Simulation summary

At the r2SCAN+rVV10 level, the reaction C-H* + RuO4 → C-(RuO4·H)* on methylated amorphous SiO2 as a model for SiOCH, with 2.8 Si–CH3 nm⁻² and 1.4 OH nm⁻² (1.45 nm² surface unit cell) (remark: this method missed its lab check on barriers; a lower, reacted state exists; one patch of a glass that a learned potential made; the slab may have a lower form) shows an activation energy E_a referenced to the adsorbed state of 1.39 eV.
At the HSE06-D3(BJ)//r2SCAN+rVV10 level, the etch step (*Si)2(*SiF)SiF → the surface without it + SiF2(g) (SiF2 leaving, with its neighbour's F) on silicon (100)-(2×1) with a single fluorine on each dimer atom (surface unit cell of 1.18 nm²) (remark: r2SCAN+rVV10 missed its lab check on barriers; for the first to leave a perfect terrace; the products lie above the transition state; the saddle covers only part of the step) shows an activation barrier of 2.04 eV.